| Formula | Space group | System | Method | Remark | Result |
|---|---|---|---|---|---|
| double perovskite IrNiSr2O6 | P2_1/c, No. 14 | - | r2SCAN+U | - | principal EFG component V_zz at the Ir site -1.31 ×10²¹ V/m²; (V_xx − V_yy)/V_zz at the Ir site 0.32; magnitude of the Ir quadrupole coupling constant 25.9 MHz; maximum iridium nuclear quadrupole resonance (NQR) frequency 13.1 MHz |
| IrNiTeO6 | P-31c, No. 163 | - | r2SCAN+U | - | Ir-projected spin moment magnitude from a calculation with spin-orbit coupling 0.10 Bohr magnetons; total spin magnetization with SOC 0.22 μB per formula unit |
| RbHg3F9 | P6/mmm | - | DFT (r2SCAN) | - | principal EFG component V_zz at the Hg site -6.79 ×10²¹ V/m²; (V_xx − V_yy)/V_zz at the Hg site 0.78 |
| sillenite TiBi12O20 | - | Ti vacancy defect | hybrid DFT (HSE06) | further charges may be stable | (+1/+2) CTL above the VBM 0.36 eV; (+1/+2) CTL below the CBM 3.17 eV |
| MnRaSbF | P4/nmm, No. 129 | - | r2SCAN + SOC | - | orbital moment of Mn for c-axis magnetisation 0.033 Bohr magnetons; m_orb(Mn) for M ∥ a 0.023 Bohr magnetons |
| Bi2Ge3S6 | C2/m, No. 12 | - | HSE06 + SOC | - | intrinsic conductivity per relaxation time σ/τ at 300 K along the least conductive axis 0.00028 ×10¹⁸ per Ω m s; intrinsic conductivity per relaxation time σ/τ at 600 K along the least conductive axis 0.033 ×10¹⁸ per Ω m s; intrinsic conductivity per relaxation time σ/τ at 900 K along the least conductive axis 0.21 ×10¹⁸ per Ω m s |
| MoWSe3S | P-6m2, No. 187 | holes | r2SCAN + SOC | The undoped crystal's own electrons and holes change the coefficient by 10 μV/K or more up to 10¹⁸ per cm³ at 600 K and up to 10¹⁹ at 900 K, and the second set's often at heavier doping and lower temperature too. Those values, of which some even have their sign reversed, hang on the gap, and on giving electrons and holes the same relaxation time. r2SCAN usually makes a gap too narrow. HSE06 gives these bands a gap of 0.79 eV | (S²σ/τ)_max at T = 300 K 3.8 ×10¹⁰ W/(m K² s); (S²σ/τ)_max at T = 600 K 12 ×10¹⁰ W/(m K² s); (S²σ/τ)_max at T = 900 K 25 ×10¹⁰ W/(m K² s) |
| IrAlO4 | Cmmm, No. 65 | - | DFT (r2SCAN) | - | principal EFG component V_zz at the Ir site 17.0 ×10²¹ V/m²; (V_xx − V_yy)/V_zz at the Ir site 0.77 |